Simulation summary

HSE06 hybrid DFT run on wurtzite GaN (P63mc), B on Ga's site next to interstitial N, charge +2, spin 1/2, about Cs symmetry, nucleus: Ga with 4 N at 1.91 to 1.94 Å, 4.05 Å from the atom with the most spin (remark: the isotropic part lacks core polarization) finished: A_iso(⁶⁹Ga) = 16.0 MHz, ⁶⁹Ga anisotropic hyperfine parameter b (A∥ = a + 2b) = 1.93 MHz
PBEsol on HSE06 geometries run on AsGa, H–vacancy defect pair (H_i–V_As), charge -1, spin 1/2, about C1 symmetry, nucleus: Ga with 4 As at 2.45 to 2.46 Å, 4.13 Å from the atom with the most spin (remark: this charge is never the stable one; the isotropic part lacks core polarization) finished: A_iso(⁶⁹Ga) = 146 MHz, ⁶⁹Ga anisotropic hyperfine parameter b (A∥ = a + 2b) = 6.20 MHz
PBEsol on HSE06 geometries run on β-Ga2O3 (C2/m), Fe on Ga's site, charge +1, spin 2, on the Ga site with 6 O at a mean 2.00 Å, about C1 symmetry, nucleus: Ga with 6 O at 1.92 to 2.15 Å, 3.11 Å from the atom with the most spin (remark: the ground state is unsure; the isotropic part lacks core polarization) finished: A_iso(⁶⁹Ga) = 5.10 MHz, ⁶⁹Ga anisotropic hyperfine parameter b (A∥ = a + 2b) = 0.83 MHz
r2SCAN on HSE06 geometries run on monoclinic GaInO4Zn (P2/m, no. 10), vacancy on the Ga sublattice (V_Ga), Ga and Zn ordered in rows, charge -2, spin 1/2, about Cs symmetry, nucleus: Ga with 5 O at 1.81 to 2.15 Å, 2.15 Å from the atom with the most spin (remark: this charge is never the stable one; a lower, rearranged state exists; the state is in doubt; the isotropic part lacks core polarization; in a test radical the isotropic part was over 25% off the all-electron value) finished: A_iso(⁶⁹Ga) = -49.4 MHz, ⁶⁹Ga anisotropic hyperfine parameter b (A∥ = a + 2b) = -1.03 MHz